DFT results

Si dangling bond (backed by three C) with added OH near the interface of SiO2 on the polar faces of 4H-SiC (model 2), 0.8 Å deep in 4H-SiC, interface 1, Si-face (0001) 4H-SiC/SiO₂
functional: HSE06 hybrid DFT
remark: one site in one model; shallow levels aren't counted; a lower structure may be missing; its depth differs with its charge
lowest-energy charge state throughout the 4H-SiC gap: 0.00 e